Calculations on Hf4InC2As in P-6m2 with MACE-MPA-0 (machine-learned potential) yield a lowest optical phonon at the zone centre (negative if imaginary) of 55.77 cm⁻¹.
Calculations on MnLiKCl6 in #149 with MACE-MPA-0 (machine-learned potential) yield a lowest optical phonon at the zone centre (negative if imaginary) of 43.84 cm⁻¹.
With CHGNet 0.3.0 (machine-learned potential), we obtain for CrRbSe2O8 in #147 a lowest optical phonon at the zone centre (negative if imaginary) of 49.78 cm⁻¹.
Calculations on CaRb2Se2O8 in #166 with PBEsol yield a lowest optical phonon at the zone centre (negative if imaginary) of -61.14 cm⁻¹, a mean electronic relative permittivity of 2.926, a long-wavelength refractive index (mean over directions) of 1.711 and a birefringence (extraordinary less ordinary index) of -0.034.
Calculations on CoMg5S6 in #12 with PET-OMat-S (machine-learned potential) yield a lowest optical phonon at the zone centre (negative if imaginary) of 120.1 cm⁻¹.
With MACE-MPA-0 (machine-learned potential), we obtain for AlAgRuTa in #216 a lowest optical phonon at the zone centre (negative if imaginary) of 105.5 cm⁻¹.
Calculations on C2H6N10S2 in #2 (at p = 6 GPa) with HSE06+D3(BJ) yield a lowest optical phonon at the zone centre (negative if imaginary) of 127.5 cm⁻¹.
Calculations on PbCu2BeTe4 in #82 with PET-MAD-S 1.6 (machine-learned potential) yield a lowest optical phonon at the zone centre (negative if imaginary) of 52.19 cm⁻¹.